Computed values

At the HSE06 level, Cu₂HgSnSeTe₃ (space group Cm, #8) (remark: doubtful) shows a calculated band-gap energy of 0.34 eV.
At the PBEsol level, the (001) surface of CdZrF₆ (space group Fm-3m, #225) (12.7 Å film) shows a calculated minimum direct band gap of 5.531 eV.
According to r2SCAN, a neutral N interstitial in TaP (space group I41md) (36-atom cell) has a largest displacement of a host atom of 0.149 Å.
According to r2SCAN, Fr₂ThAt₆ (space group Fm-3m, #225) has a unit cell dimension a of 12.51 Å.
At the rev-vdW-DF2 level, the (110) surface of NbIr₄Al₅ (space group P4/mmm, #123) (8.4 Å film) shows a calculated band-gap energy of 0.00 eV.
According to optB86b-vdW, a 2D slab of Zr₂WTiTe₈ (space group C2/m, #12) (2 layers) has a vacuum work function of 4.93 eV.
At the EAM (force field) level, the (11-20) surface of Co₄Pt₂Cu (space group R-3m, #166) (3.9 Å film) shows a surface energy of 2.49 J/m^2.
At the r2SCAN level, I substituting for Se in Ag3NO3Se (space group R3c) (1 in 4) shows a calculated largest E_g near the Fermi energy of 1.019 eV and a calculated HOMO-LUMO energy gap ΔE_HL of 0.000 eV.